Computed values

1. 4H-SiC(11-20)/SiO2 interface structure, Si atom (bonded to 2 O at 1.60 to 1.90 Å, 1 C at 1.90 Å and 1 Si at 2.44 Å; 1.6 Å from the defect's centre; 0.6 Å into the amorphous SiO2 from the interface) at an O vacancy with added H (charge +1; 0.7 Å into the amorphous SiO2 from the interface) in a stack: HSE06 ΔSCF (remark: atoms' shifts narrowly missed their lab check; one small model of the interface; the passivant doesn't stay bonded at the defect; the frozen core made Si's shifts 12% too large in test molecules) defect-induced shift in the Si 2p binding energy of the same atom 0.65 eV
2. HfO2 (monoclinic, (001) orientation) on SiO2 (amorphous), Si atom (bonded to 3 O at 1.62 to 1.71 Å and 1 Si at 2.36 Å; 1.4 Å from the defect's centre; 1.5 Å into the amorphous SiO2 from the interface) at an O vacancy (charge 0; 2.0 Å into the amorphous SiO2 from the interface) in a stack: r2SCAN ΔSCF on HSE06 geometries (remark: atoms' shifts narrowly missed their lab check; one small model of the interface; the frozen core made Si's shifts 12% too large in test molecules) Si 2p core-electron binding energy shift (ΔCEBE), zeroed at the interior average of the amorphous SiO2 film without the defect -1.64 eV
3. HfO2-on-SiO2 dielectric stack on the (001) surface of silicon, Si atom (bonded to 3 O at 1.66 to 1.84 Å and 1 Hf at 2.80 Å; 1.3 Å from the defect's centre; 0.7 Å into the amorphous SiO2 from the SiO2/HfO2 interface nearest the channel's upper face) at an O vacancy (charge 0; 0.1 Å into the amorphous HfO2 from the SiO2/HfO2 interface nearest the channel's upper face) in a stack: HSE06 ΔSCF (remark: atoms' shifts narrowly missed their lab check; one small model of the interface; includes a wider rearrangement of the stack; atoms move off their sites; the frozen core made Si's shifts 12% too large in test molecules) defect-induced shift in the Si 2p binding energy of the same atom -0.85 eV
4. 4H-SiC (space group P63mc), Hg on Si's site, 4H polytype, charge -2, on the Si site with 4 C at 1.89 to 1.90 Å, atom: Si with 4 C at 1.81 to 1.91 Å, 3.1 Å from the defect: PBEsol ΔSCF on r2SCAN geometries (remark: such values missed their lab check; the frozen core may make Si's shifts 10 to 20% too large) Si 2p core-level shift relative to the same site in the perfect crystal -0.97 eV, Si 2p core-level binding energy shift relative to the average over Si sites in the perfect crystal -0.95 eV